With a collision-limit estimate on r²SCAN-D4//PBE0-D3(BJ) with Lindemann falloff, we obtain for the gas-phase reaction cyclo[C(CH3)(SiH3)CHCHCHCH] → MeCp + SiH3 (remark: not checked against measurements) a log10 of the upper limit to the rate constant in s⁻¹ at 300 °C in 100 Pa of N2 of -3.1.
With a collision-limit estimate on ωB97M(2)//PBE0-D3(BJ) with Lindemann falloff, we obtain for the gas-phase reaction BBr3 → BBr2 + Br (remark: not checked against measurements) a log10 of the upper limit to the rate constant in s⁻¹ at 300 °C in 100 Pa of N2 of -24.3.
With a collision-limit estimate on ωB97M(2)//PBE0-D3(BJ) with Lindemann falloff, we obtain for the gas-phase reaction POF3 → PF2O + F (remark: not checked against measurements) a log10 of the upper limit to the rate constant in s⁻¹ at 300 °C in 100 Pa of N2 of -36.7.
Calculations on the gas-phase reaction Al(C2H5)2Br → Al(C2H5)Br + C2H5 with a collision-limit estimate on CCSD(T)//PBE0-D3(BJ) with Lindemann falloff (remark: not checked against measurements) yield a log10 of the upper limit to the rate constant in s⁻¹ at 300 °C in 100 Pa of N2 of -8.9.